First-principles data

## OH/H-terminated AlN(10-10) (one OH per surface Al, one H per surface N), etch step *Al + *OH + HBr(g) → *Al-Br + H2O(g) (HBr turning OH into H2O), in-plane cell area of 0.93 nm²
r2SCAN+rVV10 results
remark: not checked against measurements; a barrierless path may exist; a higher saddle may lie on the way; the saddle covers only a later part of the step; the surface is metastable, as it has a lower form
Ea from the start of the path: 0.81 eV
ΔETS vs. isolated reactants: -0.09 eV

## amorphous In-Ga-Zn-O (In:Ga:Zn = 5:1:3), In atom (bonded to 5 O; to 6 O without the defect; 2.54 Å from the defect) at an O vacancy holding one H (charge +1; as H on metal; the missing O was bonded to 2 In and 2 Zn; nearest metals Zn at 1.7 Å, In at 2.5 Å, In at 2.7 Å, Zn at 2.8 Å and Ga at 3.1 Å)
HSE06 on r2SCAN geometries results
remark: such values missed their lab check, which had only other elements; a learned potential made the glass; includes a lasting rearrangement of the glass
C_Q(¹¹⁵In): 243 MHz

## bare (110) face of molybdenum, reaction Ru(tmm)(CO)3 → C7H5O3Ru* + H* (by C-H scission; Ru(tmm)(CO)3 = tricarbonyl(trimethylenemethane)ruthenium), supercell area of 1.12 nm²
optB88-vdW//r2SCAN+rVV10 results
remark: r2SCAN+rVV10 missed its lab check on barriers; the adsorbed molecule has a nearly broken bond
transition-state energy relative to the adsorbed state: 0.58 eV

## trinickel aluminide (Ni3Al) in Pm-3m, fluorine trapped by the aluminum vacancy
r2SCAN+rVV10 on rescaled r2SCAN geometries results
remark: not checked against measurements; run without spin, though r2SCAN would give the crystal moments
base-10 logarithm of the number of vacancies per host atom needed to bind half of the fluorine atoms at 100 °C: -36.4
base-10 logarithm of the number of vacancies per host atom needed to bind half of the fluorine atoms at 400 °C: -21.3
base-10 logarithm of the number of vacancies per host atom needed to bind half of the fluorine atoms at 800 °C: -14.2